Computed values

r2SCAN+rVV10 run on KIn5S8 (Cm) finished: density = 4.39 g/cm³, energy above competing phases = -6 meV/atom, cohesive energy = 3.66 eV/atom
r2SCAN run on Hf4CN (I41md, tetragonal) finished: density = 12.95 g/cm³, energy above competing phases = 38 meV/atom, cohesive energy = 7.35 eV/atom, states at Fermi level = 0.42 per eV per atom
r2SCAN+rVV10 run on Cu2CdGeTe3Se (Cm) finished: density = 5.99 g/cm³, energy above competing phases = 24 meV/atom, cohesive energy = 3.21 eV/atom
r2SCAN run on Hf3SnO8 (P1, triclinic), non-spin-polarized finished: density = 9.29 g/cm³, cohesive energy = 7.04 eV/atom
r2SCAN run on Al4SiO8 (C2/m) finished: density = 3.55 g/cm³, energy above competing phases = 61 meV/atom, cohesive energy = 6.40 eV/atom; vs observed: Al4SiO8 (2:1 mullite, Pbam): density = 3.125 g/cm³ (298 K, X-ray diffraction)
r2SCAN run on HfNbC2 (R-3m, rhombohedral) finished: density = 10.38 g/cm³, energy above competing phases = -6 meV/atom, cohesive energy = 7.89 eV/atom, states at Fermi level = 0.31 per eV per atom
r2SCAN+rVV10 run on NbS2Cl2 (C2/m, monoclinic) finished: density = 3.50 g/cm³, energy above competing phases = -52 meV/atom, cohesive energy = 4.39 eV/atom; vs observed: density = 3.45 g/cm³ (monoclinic, X-ray density)
r2SCAN run on TbMgPd (P-62m) finished: density = 7.42 g/cm³, energy above competing phases = -15 meV/atom, states at Fermi level = 0.82 per eV per atom
r2SCAN+rVV10 run on AgTaS2 (P63mc, hexagonal) finished: density = 8.22 g/cm³, energy above competing phases = 48 meV/atom, cohesive energy = 5.29 eV/atom
r2SCAN run on NbO(PO4) (Cc, monoclinic) finished: density = 3.76 g/cm³, energy above competing phases = 11 meV/atom, cohesive energy = 6.11 eV/atom
r2SCAN run on Gd2Te3 (Pnma) finished: density = 7.39 g/cm³, energy above competing phases = 24 meV/atom, cohesive energy = 4.61 eV/atom; vs observed: density = 7.7 g/cm³ (orthorhombic, 298 K)
r2SCAN run on Zr6AlO (R-3, rhombohedral) finished: density = 6.19 g/cm³, energy above competing phases = 88 meV/atom, states at Fermi level = 0.86 per eV per atom